{"compound": "Si–Si scission by HF(aq) at Si(OH)₂-Si in a Si(100) cluster model (edge site, H-terminated Si10 cage)", "system": "plus 3 explicit H2O, etchant conc. 1 M, proceeding associatively", "method": "ωB97M-V/SMD//B3LYP-D4", "remark": "this method missed its lab check", "electronic energy of the reactant complex relative to the separated reactants [kJ/mol]": -40.6, "electronic energy of the first transition state relative to the separated reactants (Si-F forms and 2 H transfers) [kJ/mol]": -12.3, "electronic energy of the first intermediate relative to the separated reactants (adduct) [kJ/mol]": -19.9, "electronic energy of the second intermediate relative to the separated reactants (with the bond broken and a new group on the center) [kJ/mol]": -16.1, "electronic energy of the third transition state relative to the separated reactants (2 H transfers) [kJ/mol]": -2.0, "electronic energy of the product complex relative to the separated reactants [kJ/mol]": -144.0}
{"compound": "elementary step Ti(CH₃)Cl* + * → TiCl* + CH₃* on Al-terminated Al₃Ti(110)", "method": "optB88-vdW//rev-vdW-DF2", "remark": "this method puts whole depositions too far uphill", "reaction energy (each species adsorbed separately) [eV]": 0.51}
{"compound": "CH₂CCH* → CHCCH* + H* on the Al-terminated RuAl(100) surface", "method": "harmonic transition-state theory on optB88-vdW//rev-vdW-DF2", "remark": "the same calculation in rev-vdW-DF2 missed its lab check on barriers", "log10 of the forward rate constant in s⁻¹ (200 °C)": -2.3, "log10 of the forward rate constant in s⁻¹ (300 °C)": 0.4, "log10 of the forward rate constant in s⁻¹ (400 °C)": 2.3, "log10 of the backward rate constant in s⁻¹ (300 °C, per site at unit coverages)": 2.4}
{"compound": "gas-phase dissociative ionization e⁻ + AsMe3 → AsMe2⁺ + CH3 + 2 e⁻", "method": "ωB97M-V//ωB97X-D3(BJ)", "remark": "not checked against measurements", "thermochemical threshold energy at 0 K [eV]": 10.51}
{"compound": "gas-phase dissociative ionization e⁻ + SeH(NEtMe) → SeH + NEtMe⁺ (rearranged) + 2 e⁻", "method": "PBE0-D3(BJ)//ωB97X-D3(BJ)", "remark": "not checked against measurements", "thermochemical threshold energy at 0 K [eV]": 7.21}
{"compound": "the (41-54) twin boundary in WC-type TaN", "method": "r2SCAN meta-GGA", "remark": "not checked against measurements; a lower structure may exist", "work of separation to the crystal's plain, relaxed faces [J/m²]": 3.35}
{"compound": "amorphous In-Ga-Zn-O (In:Ga:Zn = 5:1:3)", "system": "O atom (bonded to 3 In and 1 Zn at 2.02 to 2.20 Å), defect-free, melt-quenched sample 3", "method": "LAK on r2SCAN geometries", "remark": "such values missed their lab check; a learned potential made the glass", "quadrupole coupling C_Q of ¹⁷O [MHz]": 2.64}
{"compound": "reaction Mo(acac)* → Mo* + acac* on Mo(111)", "system": "acac: acetylacetonate", "method": "r2SCAN+rVV10//rev-vdW-DF2", "remark": "the same calculation in rev-vdW-DF2 missed its lab check; the barrier may be too low, as DFT didn't follow the whole path; an earlier saddle may be higher; the saddle is mainly another motion than the bond's breaking", "activation barrier from the adsorbed reactant [eV]": 0.96}
{"compound": "surface-hydroxylated m-HfO₂(-111) (2.3 OH_t and 2.3 OH_br per nm²)", "system": "O atom (bonded to H and C; donating an H bond to O) of intact adsorbed tBuCOOH, coverage = 0.76/nm2", "method": "r2SCAN+rVV10", "remark": "at best metastable, as a reacted form is lower", "bond length O-H [Å]": 1.09, "bond length O-C [Å]": 1.28, "hydrogen-bond length from H to its acceptor (donated to O) [Å]": 1.35, "height above the adsorbate-free surface's top heavy atom [Å]": 1.7}
{"compound": "gas-phase dissociative ionization e⁻ + Ph → C6H4 (SMILES c1ccccc#1) + H⁺ + 2 e⁻", "system": "parent molecule: phenyl radical", "method": "B2GP-PLYP-D3(BJ)//ωB97X-D3(BJ)", "remark": "not checked against measurements", "thermochemical threshold energy at 0 K [eV]": 17.08}
{"compound": "amorphous indium gallium oxide with an atomic In:Ga ratio of 2:1", "system": "O atom (bonded to 3 In and 1 Ga; 3.92 Å from the defect) at an O vacancy (charge +2; the missing O was bonded to 3 In and 1 Ga; nearest metals In at 2.1 Å, Ga at 2.1 Å, In at 2.4 Å, In at 2.7 Å and Ga at 3.1 Å)", "method": "r2SCAN meta-GGA", "remark": "not checked against measurements; a learned potential made the glass; without the cell's charged background, about 0.2 eV higher per unit of positive charge; with the core hole its sign may differ", "initial-state O 1s binding-energy shift (relative to its element's mean in the defect-free film) [eV]": -0.05, "initial-state O 1s binding-energy shift (relative to the same atom without the defect) [eV]": 0.07}
{"compound": "short-circuited TiN(111)/Hf₀.₅Zr₀.₅O₂(001)/TiN(111) capacitor with a polar Pca2_1 film and Ti-terminated electrodes", "system": "8 cation planes thick, ordered alloy, rock-salt TiN strained to fit the film, abrupt single-domain model, polarization counted from cubic fluorite, with 1/2 F added for each outermost cation at its top interface, at the top electrode", "method": "RPBE on r2SCAN+rVV10 geometries", "remark": "the same calculation in r2SCAN+rVV10 missed its lab check; sensitive to spin; includes any change in the interface's bonding", "change in the electron barrier on polarization switching (pointing away from the electrode minus toward it) [eV]": -0.17}
{"compound": "amorphous In-Ga-Zn-O (In:Ga:Zn = 2:3:1)", "system": "O atom (bonded to 1 In, 1 Ga and 1 Zn; 3.63 Å from the defect) at interstitial H (charge +1; as a hydroxyl; nearest metals Ga at 2.6 Å, Zn at 2.6 Å, Ga at 2.6 Å, Ga at 2.9 Å and Ga at 3.3 Å)", "method": "r2SCAN meta-GGA", "remark": "such values missed their lab check; a learned potential made the glass", "quadrupole coupling C_Q of ¹⁷O [MHz]": -5.19, "field-gradient asymmetry η": 0.60}
{"compound": "gas-phase dissociative ionization e⁻ + WF6(NMe3) → WF6 + NMe3⁺ + 2 e⁻", "method": "r2SCAN-D4//ωB97X-D3(BJ)", "remark": "not checked against measurements", "thermochemical threshold energy at 0 K [eV]": 7.94}
{"compound": "bare (111)-oriented copper surface", "system": "C atom (in C6H16NSi; bonded to 3 H and C; one of 4 alike) of reacted SiH3(NiPr2) (split into C6H16NSi (on Cu) and H (on Cu)), coverage = 1.14/nm2", "method": "PBEsol ΔSCF on r2SCAN+rVV10 geometries", "remark": "its lab check passed, but had no case like this; other products may be lower; the hole is probably overscreened in this small cell; a charge-transfer final state, so the main line may lie higher", "core-level C 1s binding energy (from the Fermi level, calibrated to one measured line) [eV]": 285.29}
{"compound": "nitrogen–bromine neutral-atom pair in isolation", "system": "pair energy minus the sum of the isolated-atom energies, lowest state found", "method": "scalar-relativistic PBE0", "remark": "not checked against measurements", "interaction energy (1.5 Å apart) [eV]": -1.167, "interaction energy (1.6 Å apart) [eV]": -2.107}